Computed values

When the reaction [C7H5O2]* + Ru(EtCp)2 → EtCp* + [C7H5O2]Ru(EtCp) (Ru(EtCp)2 = bis(ethylcyclopentadienyl)ruthenium) at a full inhibitor layer of benzoic acid (bound by PhCOOH + OH* → C7H5O2* + H2O; 3.4 per nm²) on a-SiO2 with a surface OH coverage of 4.1 per nm² (10 Pa gas pressure, 1.45 nm² cell) is calculated with transition-state theory on HSE06-D3(BJ)//r2SCAN+rVV10 (remark: not checked against measurements; from a constrained structure, not a true saddle; one patch of a glass that a learned potential made; the slab has a lower form; with estimated vibrations), the log10 of the rate constant of the reaction from the adsorbed state in s⁻¹ (250 °C) is -45.1 and the log10 of the reaction probability per collision (250 °C) is -56.3.

When the reaction [C8H17S]* + Hf(NMe2)4 → NMe2* + [C8H17S]Hf(NMe2)3 (Hf(NMe2)4 = tetrakis(dimethylamido)hafnium) at a full inhibitor layer of 1-octanethiol (bound by OctSH + OH* → C8H17S* + H2O; 4.2 per nm²), less one molecule per cell, on a-HfO2 with a surface OH coverage of 6.7 per nm² (1.19 nm² of surface per supercell) is calculated with r2SCAN+rVV10 (remark: not checked against measurements; from a constrained structure, not a true saddle; one patch of a glass that a learned potential made; the products lie above the transition state), the transition-state energy (relative to the separated reactants) is -0.17 eV.

When methoxo(methyl)bis(methylcyclopentadienyl)hafnium adsorbed on amorphous Al2O3 bearing 7.2 fluorine atoms per square nanometer (2.22 nm² of surface per supercell) is calculated with transition-state theory on HSE06-D3(BJ)//r2SCAN+rVV10 (remark: not checked against measurements; one patch of a glass that a learned potential made; the slab has a lower form), the Arrhenius activation energy of molecular desorption (250 °C) is 2.17 eV, the log10 of the rate constant of molecular desorption in s⁻¹ (150 °C) is -5.2, the log10 of the rate constant of molecular desorption in s⁻¹ (250 °C) is -0.3, the log10 of the rate constant of molecular desorption in s⁻¹ (350 °C) is 3.1 and the log10 of the rate constant of molecular desorption in s⁻¹ (450 °C) is 5.5.

When the reaction Si-H* + HfCp(NMe2)3 → Si-NMe2* + HfH(C5H5)(NMe2)2 (HfCp(NMe2)3 = (cyclopentadienyl)tris(dimethylamido)hafnium) on β-Si3N4(0001) with 6.0 Si-H and 6.0 NH per nm² (1.50 nm² cell) is calculated with ωB97M-V//r2SCAN+rVV10 (remark: not checked against measurements), the reaction energy (from the separated reactants to the adsorbed products) is -0.93 eV, the reaction energy (from the separated reactants to the separated products) is 0.06 eV and the desorption energy of the gaseous product is 0.98 eV.

When HfCl4 adsorbed on a full inhibitor layer of 1-hexene (bound by BuCHCH2 → C6H11* + ½ H2; 4.4 per nm²), less one molecule per cell, on bare Ru(0001) (1.57 nm² cell, gas at 10 Pa) is calculated with transition-state theory on rev-vdW-DF2//r2SCAN+rVV10 (remark: not checked against measurements; it binds more strongly between the inhibitors; rates may be too high at low temperature; with estimated vibrations), the log10 of the equilibrium fractional coverage by the intact molecule, ignoring reactions (250 °C) is -7.7.

When the reaction [C4H9S]* + MoF6 → F* + [C4H9S]MoF5* at a full inhibitor layer of butanethiol (bound by BuSH → C4H9S* + ½ H2; 6.1 per nm²) on bare W(110) (1.48 nm² cell, gas at 10 Pa) is calculated with transition-state theory on r2SCAN+rVV10 (remark: not checked against measurements; each molecule is taken to wait as the bound ion; from a constrained structure, not a true saddle; the adsorbed precursor is ionized, so this holds only at about one per cell; the top may be a constrained point on the way into the layer; with estimated vibrations), the log10 of the prefactor of the reaction from the adsorbed state in s⁻¹ (400 °C) is 12.2 and the log10 of the rate constant of the reaction from the adsorbed state in s⁻¹ (400 °C) is -3.6.

We ran optB88-vdW//r2SCAN+rVV10 on the reaction [C6H5N]H* + Hf(NMe2)4 → [C6H5N]Hf(NMe2)3* + HNMe2 (Hf(NMe2)4 = tetrakis(dimethylamido)hafnium) at a full inhibitor layer of aniline (bound by aniline → C6H6N* + ½ H2; 3.7 per nm²) on clean Cu(110) (1.08 nm² of surface per supercell) (remark: not checked against measurements; a lower path may exist; an unconfirmed saddle) and found that its transition-state energy (relative to the separated reactants) is 0.91 eV and its activation barrier (from the adsorbed state) is 1.92 eV.

We ran optB88-vdW//r2SCAN+rVV10 on the reaction [C4H9S]* + InMe3 → Me* + [C4H9S]InMe2 (InMe3 = trimethylindium) at a full inhibitor layer of butanethiol (bound by BuSH → C4H9S* + ½ H2; 5.6 per nm²) on bare TiN(100) surface (1.78 nm² of surface per supercell) (remark: not checked against measurements; from a constrained structure, not a true saddle; the constraint may raise the top; the reference layer relaxed to a lower form) and found that its transition-state energy (relative to the separated reactants) is 1.64 eV.

We ran rev-vdW-DF2//r2SCAN+rVV10 on the reaction Hf(NMe2)4 → C8H23HfN4* + H* (by C-H scission, on the surface's metal atoms; Hf(NMe2)4 = tetrakis(dimethylamido)hafnium) at a full inhibitor layer of 3-hexyne (bound by hexyne → C6H9* + ½ H2; 3.2 per nm²), less one molecule per cell, on uncovered cubic TaN(100) in a distorted form (1.54 nm² of surface per supercell) (remark: not checked against measurements; its electronic state is in doubt; the ideal slab's distortion is peculiar to this cell) and found that its reaction energy (from the separated reactants to the adsorbed products) is -0.57 eV.

We ran transition-state theory on optB88-vdW//r2SCAN+rVV10 on the reaction [C4H9S]* + MoCl5 → Cl* + [C4H9S]MoCl4 at a full inhibitor layer of butanethiol (bound by BuSH + NH2* → C4H9S* + NH3; 3.4 per nm²) on Si(100)-(2×1), with one NH2 and one H on each dimer, and every NH2 on the same side of the row (1.18 nm² cell, gas at 10 Pa) (remark: not checked against measurements; with estimated vibrations) and found that its log10 of the rate constant of the reaction from the adsorbed state in s⁻¹ (400 °C) is 2.9.

We ran transition-state theory on r2SCAN+rVV10 on MoO2Cl2 adsorbed on a full inhibitor layer of octylphosphonic acid (bound by OctPO3H2 → PC8H18O3* + ½ H2; 5.9 per nm²) on clean Mo(110) (10 Pa gas pressure, 1.54 nm² cell) (remark: not checked against measurements; with estimated vibrations) and found that its log10 of the equilibrium fractional coverage by the intact molecule, ignoring reactions (400 °C) is -8.9.